Computed values

| crystal | symmetry | case | functional | remark | ionization potential (IP) [eV] | experiment |
|---|---|---|---|---|---|---|
| ordered GeSe₀.₇₅Te₀.₂₅ | - | free-standing 2D crystal | GGA-PBEsol | doubtful: the k-mesh, or the interpolation on it, may be too coarse | 4.2 | - |
| Pb2SeTe | P4mm | (110) surface, 9.5 Å film | LDA | - | 4.9 | - |
| CuPt-ordered GaAlAs2 | R3m | (11-20) surface, 4.0 Å film | GGA-PBEsol | - | 5.4 | - |
| LiO4Br | - | S substituting for Br in a sheet, 1 in 4 | HSE | - | 9.4 | - |
| indium nitride (InN) | - | (110)-cut slab, ~11 Å thick | GGA-PBE | - | 5.2 | - |
| MgHgSeTe | P3m1 | (11-20) surface, 4.4 Å film | GGA-PBEsol | - | 5.8 | - |
| Ga₆Se₃Te₂S | - | free-standing 2D crystal | WC | doubtful | 5.7 | - |
| 4H-tin disulfide | - | free-standing 2D crystal, 4-layer | HSE06+D3(BJ) | - | 7.2 | SnS2 (P-3m1): ionisation energy 6.44 eV (single crystal, 300 K, slight surface contamination, possible band bending, XPS) |
| AsPTe₃ | C2/m | free-standing 2D crystal, 2-layer | optB86b-vdW | - | 4.6 | - |
| WSSe | R3m | free-standing 2D crystal, 2-layer | PBE+D3(BJ) | doubtful | 5.6 | - |
| ZrSiC2 | P63mc | (10-10) surface, 14.3 Å film | GGA-PBEsol | - | 3.2 | - |
| cubic boron arsenide | - | (110) surface, 16.9 Å thin film | GGA-PBEsol | - | 5.1 | - |
| monoclinic ZrO2 | P21/c | (010) surface, 7.8 Å film | LDA | - | 3.9 | - |
| rock-salt ZnO | Fm-3m | (001) surface, 17.1 Å film | HSE06@PBE | - | 6.5 | ZnO (P63mc): ionisation energy 7.3 eV (n-type, photoelectric emission) |
| silver copper sulfide (AgCuS) | Cmcm | (010) surface, 13.4 Å thin film | r²SCAN | - | 4.9 | - |
| TiNiSi | F-43m | (110) surface, 9.9 Å thin film | r²SCAN | - | 4.2 | - |
| ordered Hf₀.₅Zr₀.₅C | R-3m | (10-10) surface, 3.8 Å thin film | GGA-PBEsol | - | 3.6 | - |
| bismuth sulfide (Bi₂S₃) | R-3m | free-standing 2D crystal, 1 layer thick | PBE+D3(BJ) | - | 6.4 | - |
| ordered AlP₀.₅As₀.₅ | P3m1 | (11-20) surface, 7.9 Å thin film | HSE | - | 6.1 | - |
| ordered In₀.₅Al₀.₅N | Pna2₁ | (100) surface, 8.6 Å thin film | HSE06@PBE | - | 6.1 | - |
| germanium selenide (GeSe) | - | free-standing 2D crystal | revPBE | - | 4.1 | - |
| BiSbTe₃ | R3m | free-standing 2D crystal, 2-layer | PBE+D3(BJ) | doubtful | 4.8 | - |
| monoclinic GaAlO₃ | - | (001) surface, 5.5 Å thin film | PBE+D3 | - | 7.1 | - |
| cadmium metastannate (CdSnO₃) | C2/m | (100) surface, 11.6 Å thin film | GGA-PBE | - | 6.9 | - |